Simulation summary

formula & symmetry & case & theory & remark & shortest W-Si distance (among the unstrained crystal's neighbours, at the highest stress) [Å] & longest W-Si distance (among the unstrained crystal's neighbours, at the highest stress) [Å] & shortest Si-Si distance (among the unstrained crystal's neighbours, at the highest stress) [Å] & longest Si-Si distance (among the unstrained crystal's neighbours, at the highest stress) [Å] \\
\hline
WSi2 & I4/mmm & C11b structure, under a constant hydrostatic pressure of 8 GPa, in tension along [001], other stresses relaxed, stress and strain counted from the hydrostatic state & DFT (r2SCAN) & past the first instability in r2SCAN & 2.6 & 3.11 & 2.75 & 2.86 \\